When PbGe (F-43m) is calculated with LDA+SOC, the density of states within about 0.2 eV of the Fermi level is 0.176 states/eV per atom and the mean Fermi velocity is 7.930 10⁵ m/s. When AgAuSn (I4/mmm) (+3% uniaxial strain along [110], other dimensions held) is calculated with MACE-MPA-0 (machine-learned potential), the energy relative to the unstrained cell is 5.455 meV/atom and the uniaxial stress, positive in tension is 2.597 GPa. In experiments on unstrained GeTe (R3m), the optical gap is 0.8 eV (crystalline, approximate absorption edge, probably Burstein-shifted above the true gap). When alpha-GeTe (R3m) (-1.5% biaxial strain in the (0001) plane) is calculated with HSE06@PBE, the theoretical band gap is 0.4 eV. We ran rigid-ion Morse (force field) on GeSi2O6 (C2) (under uniaxial strain of +0.8% in the [100] direction) and found that its volume is 14 Å³/atom. We ran PBE on Ga2NP (P3m1) and found that its lattice constant a is 3.552 Å, its lattice constant c is 5.898 Å, its density is 4.752 g/cm³ and its mean distance to the nearest neighbour is 2.089 Å. We ran AM05 on body-centered cubic palladium (remark: doubtful: the cell is unstable against strain in DFT) and found that its elastic constant C11 is 179.4 GPa, its elastic constant C12 is 211.6 GPa and its elastic constant C44 is 125.7 GPa. We ran GW (G0W0@PBE) on Na3SI (R3) (fixed Ag3SI cell) and found that its theoretical band gap is 4.7 eV. We ran HSE06 on GaBNP (P3m1) (at 5 gigapascals) and found that its theoretical smallest direct gap is 1.486 eV. When hexagonal gallium monosulfide (under uniaxial strain of +1.5% in the [1-100] direction) is calculated with PBE+D3(BJ), the mean transverse strain is -0.308 %. When InGaO3 (Cm) (under uniaxial strain of -2% in the [010] direction) is calculated with PBE (remark: doubtful: it includes the strain energy of another functional's geometry), the energy relative to the unstrained cell is 9.734 meV/atom. Experiment gives W (Im-3m) a bulk modulus of 323.2 GPa (298 K, isothermal). When wolfram is calculated with r2SCAN, the bulk modulus is 332 GPa. We ran SCAN on Pt2Co3AgAl6 (P-3m1) and found that its density of states within about 0.4 eV of the Fermi level is 0.215 states/eV per atom, its spin polarisation near the Fermi level is 7.92 % and its largest spin moment on one atom is 1.493 μB.